First-principles data

Compound; System; Method; net charge of the reacting H atom from Bader analysis of the transition state [e]; net charge of the reacting In atom from Bader analysis of the transition state [e]; net charge of the reacting N atom from Bader analysis of the transition state [e]
hydroxylated cubic bixbyite In2O3(111) with 3.4 bridging OH groups per nm²; "reaction O-H* + InEt2(hmds) → O-InEt2* + SiMe3(NHSiMe3) (first ligand exchange; hmds = bis(trimethylsilyl)amido), in-plane supercell area 1.78 nm²"; r²SCAN+rVV10; 0.55; 1.40; -2.09